Computed values

BaCaMgBi2 [Cmc21] / r2SCAN+rVV10 and r2SCAN / dimensionless Fröhlich coupling strength for electrons: 0.673 / polaron binding energy E_pol (electron): 11 meV / polaron mass for electrons: 0.33 mₑ / dimensionless Fröhlich hole–phonon coupling constant: 0.553 / binding energy of the hole polaron: 9.4 meV / m_pol (holes): 0.22 mₑ
CdInSbTe [R3m, rhombohedral], electron carriers / HSE06 with spin–orbit coupling / (S²σ/τ)_max at T = 300 K: 0.83 ×10¹⁰ W/(m K² s) / (S²σ/τ)_max at T = 600 K: 2.4 ×10¹⁰ W/(m K² s) / (S²σ/τ)_max at T = 900 K: 7.4 ×10¹⁰ W/(m K² s)
ZnMnF₄ [P2₁/c, monoclinic] / r2SCAN+U / E_hull: 3 meV/atom / theoretical density: 4.41 g/cc
Ca₂Nb₃O₈ [C2/m, monoclinic] / DFT-r2SCAN (remark: has imaginary modes; may be too low, without LO-TO splitting) / high-frequency edge of the phonon DOS: 746 1/cm